First-principles data

When ScRhSn₂ in Cmcm is calculated with r2SCAN, the interband imaginary permittivity ε″ at 0.5 eV is 34, the interband imaginary permittivity ε″ at 0.75 eV is 33, the interband imaginary permittivity ε″ at 1 eV is 23, the interband imaginary permittivity ε″ at 1.25 eV is 26, the interband imaginary permittivity ε″ at 1.5 eV is 24 and the interband imaginary permittivity ε″ at 2 eV is 18.
We ran r2SCAN+U on LiNiIrO₄ in Imma and found that its energy above the ground-state hull is 24 meV/atom, its calculated density is 7.06 g/cm3 and its ΔEf with SOC is -1.331 eV/atom.
When VOF3 in Pm is calculated with r2SCAN + spin-orbit coupling, the energy separation of the spin-split valence bands is 0.00 meV and the conduction-band spin splitting is 0.00 meV.
When Lu(CO3)(OH) in P212121 is calculated with r2SCAN shifted to the HSE06 gap, the photon energy at which the direct absorption coefficient reaches 1 μm⁻¹ is 7.53 eV, the theoretical optical absorption onset relative to Eg is 0.26 eV, the photon energy at which the direct absorption coefficient reaches 10 μm⁻¹ is 7.87 eV, the direct absorption coefficient at 589 nm is 0.00 per μm and the η_max of an ideal 0.5 μm thick solar cell (direct transitions only) is 0.0 %.
We ran r2SCAN on IrCuSn4 in I4/mcm and found that its 5p-projected electron count per Sn site in the occupied bands is 2.6 and its centroid of the occupied Sn 5p PDOS (EF = 0) is -4.22 eV.
When K₃CaHAs₂O₈ in C2/m is calculated with r2SCAN, the 3p-projected electron count per K site in the occupied bands is 6.0, the normalized first moment of the occupied K 3p projected density of states about the VBM is -11.24 eV, the 1s-projected electron count per H site in the occupied bands is 0.4, the normalized first moment of the occupied H 1s projected density of states about the VBM is -6.57 eV, the 4s-projected electron count per As site in the occupied bands is 0.5 and the normalized first moment of the occupied As 4s projected density of states about the VBM is -7.77 eV.
We ran r2SCAN + spin-orbit coupling on Rb₂LiBP₂ in C2/m and found that its energy separation of the spin-split valence bands is 0.00 meV, its spin-splitting parameter α of the valence band is 0.00 eV Å, its conduction-band spin splitting is 0.00 meV and its spin-splitting strength α in the conduction band is 0.00 eV Å.
When AgCrTiS4 in I212121 is calculated with HSE06, the theoretical smallest direct gap is 0.68 eV.
When Rb₂Li₃I₅ in C2/m is calculated with r2SCAN+rVV10, the volume per atom is 35.4 Å³/atom.
When Sc₁₁Ag₄In₉ in Cmmm is calculated with r2SCAN, the average Bader volume per Sc atom is 13.0 Å3, the average Bader volume per Ag atom is 25.7 Å3 and the average Bader volume per In atom is 30.2 Å3.
We ran HSE06 on Ba₂AgP in R-3m and found that its theoretical band gap Eg is 1.12 eV.
When Y₃CBi in P4/mbm is calculated with r2SCAN, the interband imaginary permittivity ε″ at 0.5 eV is 30, the interband imaginary permittivity ε″ at 0.75 eV is 29, the interband imaginary permittivity ε″ at 1 eV is 21, the interband imaginary permittivity ε″ at 1.25 eV is 21, the interband imaginary permittivity ε″ at 1.5 eV is 14 and the interband imaginary permittivity ε″ at 2 eV is 7.5.